At the r2SCAN+rVV10 level, free-standing wz-AlN(101̄0) (bulk space group P6_3mc, thickness of 6 cation layers) (2×1 slab model with a 31 Å² cross section, 2 HF added to each of its two faces) (remark: not checked against measurements) shows an effective coordination number in cation layer 1 (counted from the surface, mean of both faces) of 3.9, an effective coordination number in cation layer 2 (counted from the surface, mean of both faces) of 4.0 and an effective coordination number in cation layer 3 (counted from the surface, mean of both faces) of 4.0.
At the r2SCAN+rVV10 level, a free-standing (100) film of 6 cation layers cut from antipolar orthorhombic (Pbca) HfO2 (indexed on a 10.0 × 5.2 × 5.0 Å cell, with 1 HCl taken up on each face per 26 Å² cell) (remark: the same calculation in HSE06 missed its lab check; sensitive to the arrangement of H; the k-mesh can miss a band edge) shows an ionisation energy (from the bulk band edge, mean of both faces) of 8.65 eV.
According to HSE06 on r2SCAN geometries, a Zn atom (bonded to 4 O at 1.94 to 2.09 Å) (the lower in coupling of 2 such) in amorphous In-Ga-Zn oxide (In:Ga:Zn = 1:1:4) (defect-free, quenched sample 3) (remark: such values missed their lab check; a learned potential made the glass) has a quadrupole coupling C_Q of ⁶⁷Zn of 18.1 MHz.
At the RPBE//rev-vdW-DF2 level, the reaction SiIN(C(CH3)(NCH3))(CH3)* → Me-amd* + SiI* on Ni-terminated δ-Ni2Si(100) (axes b < a < c) (Me-amd: N,N'-dimethylacetamidinate) (remark: not checked against measurements; an adsorbate has partly split; a bond is so stretched that an adsorbate may be little more than its pieces) shows a reaction energy (each species adsorbed separately) of 0.13 eV.
At the HSE06 hybrid DFT level, interstitial Co in rhombohedral aluminium fluoride (remark: a lower state may be missing; less sure for a partly filled d or f shell; a charge may not be stable; the host's gap may be too narrow; this method missed its lab check) shows a transition level above valence band (-1/-2) of 10.42 eV and a transition level below conduction band (-1/-2) of 0.11 eV.
At the harmonic transition-state theory on RPBE//rev-vdW-DF2 level, RuH(PF₃)₂* → Ru(PF₃)₂* + H* on Ru(0001) shows a log10 of the backward rate constant in s⁻¹ (300 °C, per site at unit coverages) of 11.8.
According to rev-vdW-DF2 on r2SCAN+rVV10 geometries, one Kr atom in Si₄O₅N₂ glass (min.-energy site, 1 cell, d(center–nearest atom) = 3.17 Å in pristine glass, min. contact d(Kr···O) = 3.21 Å) (remark: not checked against measurements; a learned potential made the glass) has a solution energy (from the free gas, negative if bound) of -0.24 eV.
At the r2SCAN on r2SCAN+rVV10 geometries level, the reaction B-O + H2 → B-H + H-O of one molecule with one B-O bond in BPSG (Si₂₈B₆P₄O₇₅ model, Si:B:P = 14:3:2) (single representative site, bond length 1.37 Å, bond angle 138° at the leaving O, nearest neighbors 3 O for the attacked B and 1 B and 1 Si for the leaving O) (remark: the same calculation in r2SCAN+rVV10 missed its lab check on reaction energies; the glass is a bond-switching model) shows a reaction energy (from the free gas and the empty glass, negative if favourable) of 1.02 eV.